When VTiZrN4 (space group Cmc21, orthorhombic) is calculated with DFT-LDA, the density of states within about 0.4 eV of the Fermi level is 0.325 states/eV per atom.

We ran HSE06 hybrid DFT on CdCu2GeSeS3 (space group P1, triclinic) (P1 configuration, 67% heteroatomic pairs) and found that its density is 4.827 g/cm³ and its mean distance to the nearest neighbour is 2.317 Å.

When ordered Ba0.5Sr0.5InP (space group P-3m1, trigonal) is calculated with MACE-MPA-0 (machine-learned potential), the formation energy is -0.62 eV/atom.

When GeI3 (space group R-3, rhombohedral) (at p = 2 GPa) is calculated with HSE06+D3, the calculated band gap is 2.52 eV.

When Cd3Hg4Se2Te5 (space group R3m, rhombohedral) is calculated with Stillinger-Weber (force field), the shear modulus (Hill average) is 18.15 GPa, the Young's modulus (Hill average) is 48.01 GPa, the elastic constant C11 is 71.68 GPa, the elastic constant C12 is 33.05 GPa, the elastic constant C13 is 30.49 GPa and the elastic constant C33 is 74.14 GPa.

We ran r2SCAN meta-GGA on Hg2Al2SeTe3 (space group C2) and found that its density is 6.215 g/cm³, its mean distance to the nearest neighbour is 2.622 Å, its lattice constant a is 11.60 Å, its lattice constant b is 7.255 Å, its lattice constant c is 7.111 Å and its β of the conventional cell is 125.1 °.

When In2MgO4 (space group Cmce, orthorhombic) is calculated with r2SCAN meta-GGA, the hole mass (harmonic mean over directions) is 0.691 m_e.

We ran r2SCAN meta-GGA on GaLaCaGe (space group Amm2, orthorhombic) (keeping the CaLaGaSi lattice) and found that its density of states within about 0.2 eV of the Fermi level is 0.397 states/eV per atom, its mean Fermi velocity is 3.482 10⁵ m/s, its shear modulus (Hill average) is 37.06 GPa, its Young's modulus (Hill average) is 92.00 GPa, its Poisson's ratio (Hill average) is 0.241 and its longitudinal speed of sound in a polycrystal is 4.603 km/s.

We ran SevenNet-0 (machine-learned potential) on Bi2OsLiO6 (space group R3, rhombohedral) (remark: without LO-TO splitting) and found that its highest zone-center phonon frequency is 597 cm-1.

We ran DFT (PBEsol) on CdSnSeTe (space group I-4m2) and found that its formation energy is -0.34 eV/atom.

When Ni6PdFe5 (space group Cmmm, orthorhombic) is calculated with DFT-LDA, the density of states within about 0.4 eV of the Fermi level is 0.936 states/eV per atom, the spin polarisation near the Fermi level is -39.61 % and the largest spin moment on one atom is 2.733 μB.

We ran LAK on VNbO4 (space group Cmmm) and found that its net magnetic moment is 0.33 μB/atom.

When Fr2AsOF5 (space group I4mm, tetragonal) (at p = 4.5 GPa) is calculated with r2SCAN+D3(BJ), the hole mass (harmonic mean over directions) is 1.757 m_e.

We ran HSE06 hybrid DFT on ordered MgHf0.5Zr0.5N2 (space group P2/m, monoclinic) (biaxial ε_∥ = +2%, (001) plane) and found that its mean electron effective mass is 0.37 m_e.

We ran DFT (PBEsol) on NbTaFeO6 (space group Cm, monoclinic) (120-degree spiral spin configuration) and found that its largest spin moment on one atom is 3.530 μB and its energy relative to the parallel start is 10.43 meV per Fe atom.

We ran r2SCAN meta-GGA on ordered Hf0.25Zr0.75O2 (space group P1, triclinic) (biaxial ε_∥ = +0.75%, (001) plane) (remark: doubtful) and found that its mean electron effective mass is 1.93 m_e.

When TaTiVGe3 (space group Imm2, orthorhombic) (at p = 10 GPa) is calculated with DFT (PBEsol), the calculated band gap is 0.00 eV.

We ran BLYP on La2CuIrAs2O2 (space group P-4m2) (remark: doubtful: it includes the strain energy of another functional's geometry) and found that its formation energy is -1.83 eV/atom.

We ran PBEsol+SOC on CoMn2Cr (space group Fm-3m, cubic) (remark: doubtful) and found that its density of states within about 0.2 eV of the Fermi level is 0.465 states/eV per atom, its largest spin moment on one atom is 2.919 μB and its largest orbital moment on one atom, in size is 0.066 μB.

When Ga12Ni3CuNb8 (space group R-3m, rhombohedral) is calculated with r2SCAN meta-GGA, the formation energy is -0.45 eV/atom.

We ran BEEF-vdW on Mo3Se2S2 (space group C2/m, monoclinic) and found that its density of states within about 0.2 eV of the Fermi level is 0.740 states/eV per atom.

When PdPt4Fe (space group P4/mmm, tetragonal) (parallel spin alignment) is calculated with DFT (PBEsol), the spin polarisation near the Fermi level is -0.56 % and the largest spin moment on one atom is 2.902 μB.

We ran PBEsol+DMFT on CuV2 (space group Fmmm, orthorhombic) (biaxial ε_∥ = +0.8%, (001) plane) and found that its largest lasting moment of a d shell in the paramagnet is 0.238 μB, its largest instantaneous moment of a d shell is 1.908 μB and its mass enhancement of the quasiparticles is 1.250.

We ran r2SCAN meta-GGA on NiNb2 (space group P4/nmm, tetragonal) and found that its formation energy is -0.09 eV/atom.